| Compound | Case | Theory | Remark | O-H bond distance [angstrom] | O-Ga bond distance [angstrom] | O–Hf bond length to the adsorbate [angstrom] |
|---|---|---|---|---|---|---|
| hydroxylated β-Ga2O3(010), with 5.8 terminal OH and 5.8 bridging OH per nm² | surface O atom (bonded to H and Ga, and to Hf of the adsorbate; 0.1 Å below the adsorbate-free surface's top heavy atom; one of 2 alike) beside reacted Hf(NMe2)4 (turned into C8H26HfN4 (with H2 from the slab, on O)), coverage 0.73 per nm² | r2SCAN+rVV10 | other products may be lower | 0.96 | 1.95 | 2.20 |